DFT results

PET-OMat-S (machine-learned potential) predicts that tetragonal PbTiO3 (-1.2% uniaxial strain along [100]) has an energy difference ΔE with respect to the unstrained lattice of 0.777 meV/atom and a σ (uniaxial, tension positive) of -1.425 GPa. MACE-MPA-0 (machine-learned potential) gives AuCuHg2Si2 (F222) (remark: without LO-TO splitting) a highest phonon wavenumber at q = 0 (without LO–TO splitting) of 202 cm-1. GGA-PBEsol gives Ba2ScTaO6 (P4/mmm) (+1.5% uniaxial strain along [100]) a softest optical mode frequency at q = 0 (negative if unstable) of -140.3 cm-1. LDA gives InGaS3 (R32) a single-crystal elastic constant C33 of 137.6 GPa, a single-crystal elastic constant C44 of 22.08 GPa, an isotropic Poisson ratio (VRH) of 0.355, an isotropic aggregate V_P of 5.238 km/s, a polycrystalline transverse sound velocity of 2.482 km/s and a Debye temperature (elastic) of 308.6 K. GGA-PBEsol predicts that InVSe4 (P21/c) has a density of states within about 0.4 eV of the Fermi energy of 0.530 states/eV per atom, a spin polarization near the Fermi level of 13.40 % and a maximum spin magnetic moment on a single atom of 1.467 μB. r²SCAN predicts that Li4RuCo3O8 (R-3m) has a maximum spin magnetic moment on a single atom of 2.870 μB. rev-vdW-DF2 gives Ge2BiSbTe5 (R3m) (-0.8% biaxial strain in the (0001) plane) an energy difference ΔE with respect to the unstrained lattice of 1.149 meV/atom and an average in-plane stress (tensile positive) of -0.649 GPa. LDA (VWN)+SOC gives V2MoRu (Fm-3m) (at 6 GPa) a density of states within about 0.2 eV of the Fermi energy of 0.545 states/eV per atom.